Computed values

[r2SCAN+rVV10] isolated Ir adatom on graphene (remark: this method missed its lab check on barriers): hopping diffusion barrier in the easiest direction = 0.090 eV
[ωB97M-V//ωB97X-D3(BJ)] gaseous CrBr3⁺, triplet, cation of: chromium tribromide (remark: the singlet is spin-contaminated, so the true gap is probably about twice this; a ground state's spin is unsure; spin-contaminated): electronic energy of the singlet relative to the triplet = 0.50 eV
[r2SCAN with half a core hole] amorphous In-Ga-Zn oxide (In:Ga:Zn = 4:1:1), mean spectrum of 8 random O atoms, defect-free, quenched sample 4, 1 eV broadening, energy scale calibrated to ZnO's measured peak (remark: not checked against measurements; a learned potential made the glass): peak cross-section of the O K-edge absorption (1st of 2 peaks) = 0.91 Mb, peak cross-section of the O K-edge absorption (2nd of 2 peaks) = 1.06 Mb
[r²SCAN] amorphous InGaZnO4 with a low mass density of 5.24 g cm⁻³, O atom (bonded to 1 In and 3 Zn; 2.90 Å from the defect) at an O vacancy holding one H (charge -1; as H on metal; the missing O was bonded to 1 In, 1 Ga and 1 Zn; nearest metals Ga at 1.7 Å, Zn at 1.9 Å, Zn at 2.9 Å, In at 3.2 Å and In at 3.6 Å) (remark: such values missed their lab check; a learned potential made the glass; it may ionize in a larger cell; metals trap two of the electrons, and in HSE06 such forms are almost never as stable as charge +1): quadrupole coupling C_Q of ¹⁷O = 2.69 MHz, field-gradient asymmetry η = 0.63
[TASK] O vacancy near the amorphous HfO2/amorphous Al2O3 interface, site in the amorphous Al2O3 film, 4.2 Å off interface 2, CN = 3 (Al) (remark: one site in one model; a metastable level in HSE06; a nearby site is lower; a lower state of another sort isn't counted; a lower structure may be missing; the same calculation in HSE06 missed its lab check): transition level above valence band of amorphous HfO2 (+2/+1) = 3.45 eV
[collision-limit rate theory on PBE0-D3(BJ)//ωB97X-D3(BJ)] the gas-phase reaction Al(CH3CH(CH3)O)(CH3)2 + B(OH)(OSiH3)2 → Al(OB(OSiH3)2)(CH3)2 + CH3CH(CH3)OH, second reactant: a molecular model of boron's hydroxyl; surface modeled: silica (remark: not checked against measurements; no saddle was found, and the real rate may be far lower; the pair has a much lower bound form, so the molecule may stay on the site instead; the new group bends back onto the metal, which a surface may not allow): log10 of an upper bound on the rate constant in cm³ molecule⁻¹ s⁻¹ (100 °C, high-pressure limit) = -9.6, log10 of an upper bound on the rate constant in cm³ molecule⁻¹ s⁻¹ (200 °C, high-pressure limit) = -9.5, log10 of an upper bound on the rate constant in cm³ molecule⁻¹ s⁻¹ (300 °C, high-pressure limit) = -9.5, log10 of an upper bound on the rate constant in cm³ molecule⁻¹ s⁻¹ (400 °C, high-pressure limit) = -9.5
[r²SCAN] V_O + S near the interface of a-HfO2 on a-InGa3Zn2O8, at a depth of 0.2 Å in amorphous HfO2 from interface 1 (remark: one site in one model; shallow levels aren't counted; includes a wider rearrangement of the stack): stable charge across the gap of amorphous InGa3Zn2O8 = 4 e
[ωB97M-V//ωB97X-D3(BJ)] gaseous Ru(CO)4(NH3), name: amminetetracarbonylruthenium: C 2p share of the extra electron's orbital in the fragmented anion = 42 %, Ru 4d share of the extra electron's orbital in the fragmented anion = 19 %, O 2p share of the extra electron's orbital in the fragmented anion = 19 %, C 2s share of the extra electron's orbital in the fragmented anion = 8 %, share of the extra electron's orbital in the fragmented anion that lies outside the free atoms' occupied shells = 8 %, root-mean-square radius of the extra electron's orbital in the fragmented anion = 2.1 Å